First-principles data

Q: What does HSE06 hybrid DFT give for KLi₂F₃ (Immm)?
A: The calculated minimum direct band gap is 9.53 eV.

Q: What does r2SCAN+U give for CsNiVF₆ (Imma)?
A: The volume per atom is 15.5 A^3/atom.

Q: What does HSE06 hybrid DFT give for CsRbPtAs2 (I4/m)?
A: The calculated minimum direct band gap is 1.62 eV.

Q: What does r2SCAN+U+rVV10 give for (NO₂)CoNF₄ (Cm)?
A: The calculated density is 2.81 g cm⁻³ and the decomposition energy (negative if stable) is 37 meV per atom.